Simulation summary

one Bi atom on substrate-free monolayer 1H-MoSe₂ with a Mo-centred vacancy including three of its first-shell Se atoms (cut from the top face) by r2SCAN+rVV10 (remark: not checked against measurements; leaving the opening costs more) => energy barrier for penetration through the sheet from above, measured from the landing site 1.35 eV, crossing barrier from the lower face to the upper face, with the landed adatom as initial state 1.28 eV
third intermediate in the aqueous cleavage of the Si-N bond of SiF3-NHSiH3 (a cluster model of silicon nitride) by water, 3 further explicit waters, in pure water, associative path; at this point: adduct by B3LYP-D4/C-PCM => Si-N bond distance (bond to the leaving group) 1.977 Å, Si–O bond distance (new bond) 1.636 Å, angle between the newly bound group and the leaving group at the reaction center 87 deg
gas-phase electron–IrCl(PF₃) collision process yielding the Ir(PF₃)⁺ fragment ion, a neutral Cl atom and 2 free electrons by ωB97M-V//ωB97X-D3(BJ) (remark: not checked against measurements) => thermodynamic threshold (T = 0 K) 11.64 eV
polar o-Hf₀.₅Zr₀.₅O₂ with 3.12% of the cations replaced by Zn and 1.56% of the O sites left vacant as compensation, fully relaxed (zero stress), one Zr₁₆Hf₁₅ZnO₆₃ SQS realization, single ferroelectric domain, Voigt axes 1 ∥ long lattice vector and 3 ∥ P counted from fluorite by PBEsol (remark: not checked against measurements) => stiffness coefficient C11 353 GPa, stiffness coefficient C22 369 GPa, stiffness coefficient C33 370 GPa, stiffness coefficient C23 125 GPa, stiffness coefficient C13 111 GPa, stiffness coefficient C12 138 GPa
rock salt Al0.75Sc0.25N with Ge on 6.25% of the cation sites and compensating vacancies on 2.08% of the cation sites, stress-free, one quasi-random Al32Sc12Ge3N48 cell by r2SCAN+rVV10 (remark: this method missed its lab check) => E − Ewz 178.0 meV per formula unit
bond scission of adsorbed SiHF₂ that gives SiF₂* and H* on tungsten (110) by rev-vdW-DF2 (remark: not checked against measurements) => energy change of the surface reaction, each species adsorbed on its own -0.14 eV
amorphous Al2O3 with 7.2 OH per nm², bis(tert-butylimido)bis(dimethylamido)molybdenum adsorbed on a full inhibitor layer of aniline (bound by aniline + OH* → C6H6N* + H2O; 4.5 per nm²), 1.11 nm² cell by transition-state theory on rev-vdW-DF2//r2SCAN+rVV10 (remark: not checked against measurements; crowded by its periodic images; one patch of a glass that a learned potential made; the slab has a lower form; with estimated vibrations) => log10 of the molecular desorption rate constant in s⁻¹ at 150 °C 12.4
gas-phase reaction HfCl4 + Si(NH2)3 → HfCl3 + SiCl(NH2)3, second reactant: a molecular model of a K centre, which is a threefold Si with an unpaired electron; surface modeled: silicon nitride by PBE0-D3(BJ)//ωB97X-D3(BJ) (remark: not checked against measurements; the pair has a much lower bound form, so the molecule may stay on the site instead; strong spin-orbit coupling is left out) => 298 K reaction enthalpy 4.5 kJ/mol